We ran r2SCAN+SOC on La₂ScInN (P4/mmm, tetragonal) (remark: doubtful: the cell and its end members may not have kept one structure) and found that its mixing enthalpy with respect to Pm3̄m Sc₃InN and Pm3̄m La₃InN is 95.95 meV/atom.

We ran r2SCAN+SOC on LaSc₂InN (P4/mmm, tetragonal) (remark: doubtful: the cell and its end members may not have kept one structure) and found that its mixing enthalpy with respect to Pm3̄m Sc₃InN and Pm3̄m La₃InN is 166.0 meV/atom.